Calculated properties

## amorphous Ga-Zn-O with Ga:Zn = 2:1, O atom (neighbours Ga at 1.79 Å (which has 4 O), Zn at 1.90 Å (4 O), Ga at 1.96 Å (5 O)), defect-free, quenched sample 1, 1 eV broadening, energy scale calibrated to ZnO's measured peak
r2SCAN with half a core hole results
remark: not checked against measurements; a learned potential made the glass
maximum cross-section σ<sub>max</sub> of the 1st of 4 O K-edge absorption peaks: 0.98 Mb
X-ray absorption cross-section σ at the 2nd of 4 O K-edge peaks: 0.81 Mb
σ<sub>abs</sub> at the 3rd of 4 O K-edge peaks: 1.09 Mb
cross section at the 4th of 4 maxima in the O K-edge XANES: 0.75 Mb

## amorphous phase of InGaZnO<sub>4</sub> (270 K/ps quench), O atom (neighbours Ga at 2.01 Å (which has 5 O), In at 2.11 Å (5 O), In at 2.17 Å (6 O); 2.05 Å from the defect) at an O vacancy (charge +2; the missing O was bonded to 3 In and 1 Ga; nearest metals In at 2.0 Å, In at 2.2 Å, Ga at 2.8 Å, In at 2.8 Å and In at 3.5 Å), 1 eV broadening, energy scale calibrated to ZnO's measured peak
LAK with a full core hole on r2SCAN geometries results
remark: not checked against measurements; a learned potential made the glass; the structure isn't a minimum in HSE06; includes a lasting rearrangement of the glass
maximum cross-section σ<sub>max</sub> of the 1st of 3 O K-edge absorption peaks: 0.92 Mb
X-ray absorption cross-section σ at the 2nd of 3 O K-edge peaks: 0.60 Mb
σ<sub>abs</sub> at the 3rd of 3 O K-edge peaks: 0.40 Mb

## amorphous In-Zn-O with In:Zn = 1:5, O atom (of a hydroxyl; neighbours Zn at 2.04 Å (which has 4 O), Zn at 2.05 Å (4 O), In at 2.14 Å (5 O); H at 0.979 Å; 0.98 Å from the defect) at interstitial H (charge +1; as a hydroxyl; nearest metals In at 2.5 Å, Zn at 2.5 Å, Zn at 2.6 Å, Zn at 2.8 Å and Zn at 2.8 Å), 1 eV broadening, energy scale calibrated to ZnO's measured peak
LAK with a full core hole on r2SCAN geometries results
remark: not checked against measurements; a learned potential made the glass; includes a lasting rearrangement of the glass
maximum cross-section σ<sub>max</sub> of the 1st of 2 O K-edge absorption peaks: 0.97 Mb
X-ray absorption cross-section σ at the 2nd of 2 O K-edge peaks: 1.64 Mb

## amorphous Ga-Zn-O with Ga:Zn = 5:1, O atom (neighbours Ga at 1.85 Å (which has 4 O), Ga at 1.96 Å (4 O), Zn at 2.01 Å (4 O), Ga at 2.25 Å (5 O); 3.12 Å from the defect) at an O vacancy (charge +2; the missing O was bonded to 1 Ga and 2 Zn; nearest metals Ga at 2.3 Å, Zn at 2.9 Å, Ga at 2.9 Å, Zn at 2.9 Å and Ga at 3.3 Å), 1 eV broadening, energy scale calibrated to ZnO's measured peak
r2SCAN with half a core hole results
remark: not checked against measurements; a learned potential made the glass
maximum cross-section σ<sub>max</sub> of the 1st of 4 O K-edge absorption peaks: 1.51 Mb
X-ray absorption cross-section σ at the 2nd of 4 O K-edge peaks: 0.76 Mb
σ<sub>abs</sub> at the 3rd of 4 O K-edge peaks: 0.85 Mb
cross section at the 4th of 4 maxima in the O K-edge XANES: 0.64 Mb